According to r²SCAN+rVV10, the reaction O-H* + WF6 → O-WF5* + HF (first ligand exchange) on hydroxylated hexagonal La2O3(0001), with 10.0 OH per nm² (1.20 nm² cell) (remark: this method missed its lab check on barriers; a higher saddle may lie on the way; a more strongly bound state lies off this path; other bonds change too) has an activation barrier (from the adsorbed state) of 0.94 eV.
At the RPBE//r²SCAN+rVV10 level, the etch step (*Ge)GeH2Cl + HF(g) → *GeH + GeH2ClF(g) (HF breaking the last Ge-Ge back bond) on Ge(111), with one H on each top Ge atom (1.25 nm² cell) (remark: r2SCAN+rVV10 missed its lab check on barriers) shows an activation barrier (from the adsorbed state) of 1.81 eV, a transition-state energy (relative to the separated reactants) of 1.71 eV and a reverse barrier (from the adsorbed products) of 1.79 eV.
According to r²SCAN+rVV10, the etch step (*Cl)2(*O)2(*OH)InCl → the surface without it + InCl3(g) (InCl3 leaving; once the site has reacted with 3 HCl) on clean bixbyite In$_2$O$_3$(111) surface (1.78 nm² cell) (remark: not checked against measurements; a higher saddle may lie on the way; it's only for a move to another site; other bonds change too; the saddle covers only part of the step; the saddle may be that of another motion) has an activation barrier (from an intermediate) of 1.17 eV, a reverse barrier (from the adsorbed products) of 0.91 eV and an overall barrier (largest rise from any state to a later one, desorption included) of 3.04 eV.
According to HSE06-D3(BJ)//r²SCAN+rVV10, the etch step *Zn + *OH + HF(g) + NH3(g) → *Zn-F + H2O(g) + NH3(g) (HF turning OH into H2O, with NH3 as the proton's relay, with its F going to Zn) on OH-covered amorphous InGaZnO$_4$ (6.9 nm⁻²) (1.16 nm² cell) (remark: not checked against measurements; a higher saddle may lie on the way; one patch of a glass that a learned potential made; the saddle covers only a later part of the step; the surface is metastable, as it has a lower form) has an activation barrier (from the start of the path) of 0.05 eV and a transition-state energy (relative to the separated reactants) of -1.69 eV.
At the RPBE//r²SCAN+rVV10 level, the etch step (*Si)SiCl3 → *SiCl + SiCl2(g) (SiCl2 leaving; once the site has reacted with 2 HCl) on H-terminated Si(110) (one H per surface Si atom) (1.25 nm² cell) (remark: r2SCAN+rVV10 missed its lab check on barriers; a higher saddle may lie on the way; a lower path may exist; other bonds change too) shows an activation barrier of 0.98 eV.
According to rev-vdW-DF2//r²SCAN+rVV10, the ligand transfer F* + SiCl4 → Cl* + SiFCl3, which hands Cl to a top Zr atom (originally bonded to 5 F and 3 O; already with 2 Cl in place of as many F) on F-terminated m-ZrO$_2$($\bar{1}$11) (18.0 F nm⁻²) (1.33 nm² cell) (remark: r2SCAN+rVV10 missed its lab check on barriers; a higher saddle may lie on the way; a lower path may exist; the saddle may be that of another motion; the starting surface has a lower form; the surface is metastable, as it has a lower form) has an activation barrier (from the adsorbed state) of 1.95 eV, a transition-state energy (relative to the separated reactants) of 1.57 eV, a reverse barrier (from the adsorbed products) of 1.46 eV and an overall barrier (largest rise from any state to a later one, desorption included) of 1.95 eV.
At the r²SCAN+rVV10 level, the reaction O-H* + Si2Cl6 + NH3 → O-Si(SiCl3)Cl2* + NH3·HCl (first ligand exchange; SiCl3 = trichlorosilyl) on α-cristobalite SiO$_2$(101) slab with 4.9 single Si–OH groups per square nanometer of surface (1.63 nm² cell) (remark: this method missed its lab check on barriers; the saddle covers only part of the step) shows an activation barrier (from the adsorbed state) of 0.37 eV and a transition-state energy (relative to the separated reactants) of -1.05 eV.
At the rev-vdW-DF2//r²SCAN+rVV10 level, the reaction OH* + phenol → OPh* + H2O (surface group's replacement) on hydroxylated β-Ga$_2$O$_3$ substrate, (010) face, OH site density 5.8 nm^-2 (terminal) and 5.8 nm^-2 (bridging) (1.37 nm² cell) (remark: not checked against measurements; the barrier may be largely the molecule's release from another site) shows an activation barrier (from the adsorbed state) of 0.57 eV, a transition-state energy (relative to the separated reactants) of -0.33 eV, a reverse barrier (from the adsorbed products) of 0.16 eV and an overall barrier (largest rise from any state to a later one, desorption included) of 0.75 eV.
At the ωB97M-V//r²SCAN+rVV10 level, the ligand transfer F* + SiCl3(CH3) → Cl* + SiFCl2(CH3), which hands Cl to a top Ga atom (originally bonded to 5 F) on GaF3(01-12) at its fivefold site (2.01 nm² cell) (remark: r2SCAN+rVV10 missed its lab check on barriers) shows an activation barrier (from the adsorbed state) of 0.40 eV, a transition-state energy (relative to the separated reactants) of -0.45 eV and a reverse barrier (from the adsorbed products) of 1.00 eV.
According to RPBE//r²SCAN+rVV10, the reaction N-AlCl2* + NH3 + NH3 → N-AlCl(NH2)* + NH3·HCl (co-reactant's ligand exchange; following N-H* + AlCl3 → N-AlCl2* + HCl; the grafted Al is bonded to one N and two NH2 of the surface) on AlN(10$\bar{1}$0) with NH$_2$ and H coadsorbed on all surface Al and N sites, respectively (one per site) (0.93 nm² cell) (remark: r2SCAN+rVV10 missed its lab check on barriers) has an activation barrier (largest rise from a minimum to a saddle) of 0.89 eV, a transition-state energy (relative to the separated reactants) of 0.84 eV and a reverse barrier (largest rise from a minimum to a saddle) of 0.80 eV.
At the RPBE//r²SCAN+rVV10 level, the etch step (*N)3SiF + H(g) → (*N)2SiHF + *N• (H• breaking the Si-N back bond, from the Si side) on amorphous Si3N4 with 4.3 F and 4.3 NH per nm² (at a site with one Si that starts bonded to F at 1.58, N at 1.73, N at 1.77 and N at 1.80 Å, whose 1.80 Å bond breaks, 1.16 nm² cell) (remark: r2SCAN+rVV10 missed its lab check on barriers; a lower path may exist; its edge-sharing tetrahedra may be unusually reactive; one patch of a glass that a learned potential made; one site of one small amorphous model; semilocal DFT tends to lower or remove radicals' barriers; the surface is metastable, as it has a lower form) shows an activation barrier (from the adsorbed state) of 0.36 eV, a transition-state energy (relative to the separated reactants) of 0.35 eV, a reverse barrier of 0.98 eV and an overall barrier (largest rise from any state to a later one) of 0.36 eV.
According to ωB97M-V//r²SCAN+rVV10, the reaction H* + H* → H2(g) (recombinative desorption) at two bonded surface atoms (In-H and P-H) on InP (110) surface, otherwise clean (1.47 nm² cell) (remark: r2SCAN+rVV10 missed its lab check on barriers; a higher saddle may lie on the way) has an activation barrier of 1.96 eV and a reverse barrier (from the adsorbed products) of 1.71 eV.
At the HSE06-D3(BJ)//r²SCAN+rVV10 level, the etch step *Al + *OH + HF(g) → *Al-F + H2O(g) (HF turning OH into H2O; once the site has reacted with 1 HF) on pristine (1$\bar{1}$02) facet of α-Al$_2$O$_3$ (1.22 nm² cell) (remark: not checked against measurements; a lower path may exist) shows an activation barrier (from the adsorbed state) of 1.09 eV, a transition-state energy (relative to the separated reactants) of -0.31 eV and a reverse barrier (from the adsorbed products) of 0.22 eV.
At the r²SCAN+rVV10 level, the ligand transfer Cl* + Ga(CH3)3 → CH3* + GaCl(CH3)2, which hands CH3 to a top Hf atom (originally bonded to 4 O and 3 Cl) on surface-chlorinated monoclinic HfO$_2$($\bar{1}$11) (Cl coverage: 9.2 atoms/nm²) (1.31 nm² cell) (remark: this method missed its lab check on barriers; a lower path may exist; includes the strain of a crowded layer; the saddle may be that of another motion) shows an activation barrier (from the adsorbed state) of 1.50 eV, a transition-state energy (relative to the separated reactants) of 1.00 eV and an overall barrier (largest rise from any state to a later one, desorption included) of 1.50 eV.
At the RPBE//r²SCAN+rVV10 level, the etch step CHF3(g) → CHF (on 1 Ni) + 2 F (each on 1 Al) (CHF3 breaking its C-F bond) on NiAl (110) surface, no adsorbates (0.92 nm² cell) (remark: not checked against measurements; its electronic state is in doubt) shows an activation barrier (from the adsorbed state) of 1.23 eV, a transition-state energy (relative to the separated reactants) of 1.30 eV, a reverse barrier of 1.90 eV and an overall barrier (largest rise from any state to a later one) of 1.30 eV.
At the HSE06-D3(BJ)//r²SCAN+rVV10 level, the reaction H(g) + SiH2Cl* → SiH2* + HCl(g) (abstraction by a radical) at a surface C atom on otherwise H-covered diamond(001)-2×1 (a neighbouring C bears H, 1.01 nm² cell) (remark: r2SCAN+rVV10 missed its lab check on barriers) shows an activation barrier (from the adsorbed state) of 0.66 eV, a transition-state energy (relative to the separated reactants) of 0.63 eV, a reverse barrier (from the adsorbed products) of 0.49 eV and an overall barrier (largest rise from any state to a later one, desorption included) of 0.66 eV.
According to r²SCAN+rVV10, the reaction O-H* + SiH(NMe2)3 → O-SiH(NMe2)2* + HNMe2 (first ligand exchange) on hydroxylated anatase TiO$_2$(001) surface with a terminal OH density of 4.7 nm⁻² (1.28 nm² cell) (remark: this method missed its lab check on barriers; a barrierless path may exist; a higher saddle may lie on the way; a lower path may exist; the saddle covers only a later part of the step) has an activation barrier (from the start of the path) of 0.38 eV and a transition-state energy (relative to the separated reactants) of -0.77 eV.
At the rev-vdW-DF2//r²SCAN+rVV10 level, the ligand transfer F* + Hhfac → hfac* + HF, which hands hfac to a top Al atom (originally bonded to 5 F) on alpha-AlF$_3$(11$\bar{2}$0) (1.39 nm² cell) (remark: r2SCAN+rVV10 missed its lab check on barriers) shows an activation barrier (from the adsorbed state) of 1.35 eV, a transition-state energy (relative to the separated reactants) of -0.16 eV and a reverse barrier (from the adsorbed products) of 0.41 eV.
At the rev-vdW-DF2//r²SCAN+rVV10 level, the reaction AsH2C(CH3)3(g) + CH3* → AsHC(CH3)3* + CH4(g) (exchange with a surface group; the molecule's H atom bonds to the surface group's C atom, and the rest of the molecule stays on the surface) at a surface Al atom on AlSb (110) surface, otherwise clean (a neighbouring Sb bears H, 1.61 nm² cell) (remark: not checked against measurements) shows an activation barrier (from the adsorbed state) of 1.17 eV, a transition-state energy (relative to the separated reactants) of 0.12 eV and a reverse barrier (from the adsorbed products) of 1.12 eV.
At the HSE06-D3(BJ)//r²SCAN+rVV10 level, the reaction Zr(NMe2)4 → Zr(NMe2)3* + NMe2* (dissociative adsorption) on clean ZnO(10$\bar{1}$0) surface (wurtzite, B4) (1.34 nm² cell) (remark: r2SCAN+rVV10 missed its lab check on barriers; a higher saddle may lie on the way; crowded by its periodic images; the saddle covers only a later part of the step) shows an activation barrier (from the adsorbed state) of 0.13 eV and a transition-state energy (relative to the separated reactants) of -3.85 eV.
At the rev-vdW-DF2//r²SCAN+rVV10 level, the etch step (*Ge)SiCl3 + Cl(g) → *Ge• + SiCl4(g) (Cl• breaking the last Si-Ge back bond, from the Si side; once the site has reacted with 2 Cl2) on Si$_{0.5}$Ge$_{0.5}$(100)-2×1 capped with one Cl per dimer atom (at a site where one Si atom starts bonded to Cl at 2.07, Cl at 2.07, Cl at 2.09, Cl at 2.68, Ge at 2.55 Å, 1.22 nm² cell) (remark: r2SCAN+rVV10 missed its lab check on barriers; includes the strain of a crowded layer; one random arrangement of the alloy; semilocal DFT tends to lower or remove radicals' barriers) shows an activation barrier (from the adsorbed state) of 0.33 eV.
According to rev-vdW-DF2//r²SCAN+rVV10, the etch step *TaCl2 + *Cl → TaCl3(g) (the Ta is an adatom, and takes Cl from the terrace) on Ta(110) with 0.8 Cl/nm² on the terrace (1.23 nm² cell) (remark: not checked against measurements; a higher saddle may lie on the way; the saddle may be that of another motion) has an activation barrier of 0.72 eV and an overall barrier (largest rise from any state to a later one, desorption included) of 5.31 eV.
At the RPBE//r²SCAN+rVV10 level, the reaction AlCl3(g) → AlCl2* + Cl* (dissociative adsorption; AlCl2 goes to the N rest atom and Cl to the In adatom) at an adatom and the nearest rest atom (bare In and bare N) on bare InN(000$\bar{1}$)-2×2 surface with In adatoms (1.30 nm² cell) (remark: r2SCAN+rVV10 missed its lab check on barriers; the saddle may be that of another motion) shows an activation barrier (from the adsorbed state) of 0.43 eV, a transition-state energy (relative to the separated reactants) of -2.41 eV and a reverse barrier of 0.68 eV.
At the PBE0-D3(BJ) on r²SCAN+rVV10 geometries level, the reaction Si-O + CH3OH → Si-OCH3 + H-O of one molecule with one Si-O bond in SiCO glass without hydrogen (carbon content 9 at.%, represented by Si$_{42}$C$_{10}$O$_{64}$) (mean over 3 typical bonds) (remark: barely checked against measurements; the glass is a bond-switching model; probably about 0.2 eV too low, to judge by coupled cluster on molecules; at some sites it includes the molecule's move from another atom, where it may react more easily) shows an activation barrier (from the molecule's lowest state beside the bond) of 2.26 eV.